Task: estimate the optB86b-vdW result for monoclinic Bi2O2(NO3)(OH) (space group Cm).
Answer: magnetic moment 0.00 μB per atom

Task: estimate the r²SCAN+rVV10 result for tetragonal Cs2AgAuCl6 (space group P4/mbm).
Answer: magnetic moment 0.00 μB per atom

Task: estimate the HSE06+D3 result for monoclinic palladium chloride (space group C2/c).
Answer: magnetic moment 0.00 μB per atom

Task: estimate the r²SCAN+U result for monoclinic Rb2FeO3 (space group C2/c).
Answer: magnetic moment 0.00 μB per atom

Q: What does DFT (r2SCAN) give for CoAlO3 (space group R32)?
A: The magnetic moment is 0.00 μB per atom.

Q: What does r²SCAN+rVV10 give for orthorhombic Mn2SiTe4 (space group Pccm)?
A: The magnetic moment is 0.00 μB per atom.

Q: What does DFT (r2SCAN) give for cubic CeIn6Ga (space group Fm-3m)?
A: The magnetic moment is 0.15 μB per atom.

Q: What does DFT (r2SCAN) give for hexagonal LaNi2H7 (space group P6/mmm)?
A: The magnetic moment is 0.00 μB per atom.

Task: estimate the r²SCAN+U result for monoclinic Na2CrCl4 (space group C2/c).
Answer: magnetic moment 0.00 μB per atom

Task: estimate the hybrid DFT (HSE06) result for monoclinic Li4V5O8(AsO4)3 (space group Pm).
Answer: magnetic moment 0.12 μB per atom

Q: What does DFT (PBE) give for tetragonal KF2 (space group P4/mmm)?
A: The magnetic moment is 0.33 μB per atom.

Q: What does DFT (r2SCAN) give for cubic LaYMn4 (space group F-43m)?
A: The magnetic moment is 0.00 μB per atom.